Simulation summary

We ran DFT (r2SCAN) on monoclinic AcVO₄ (space group #14) and found that its lattice thermal conductivity along a at 600 K by the Boltzmann equation in r2SCAN is 1.26 W/(m K), its lattice thermal conductivity along b at 600 K by the Boltzmann equation in r2SCAN is 1.14 W/(m K), its lattice thermal conductivity along c at 600 K by the Boltzmann equation in r2SCAN is 1.21 W/(m K), its free path beyond which half of the heat is carried at 600 K by the Boltzmann equation in r2SCAN is 5.6 nm, its mean lattice thermal conductivity with one isotope of each element at 600 K by the Boltzmann equation in r2SCAN is 1.20 W/(m K) and its share of the heat-carrying phonons' scattering that is by four-phonon collisions at 600 K by the Boltzmann equation in r2SCAN is 17.0 %.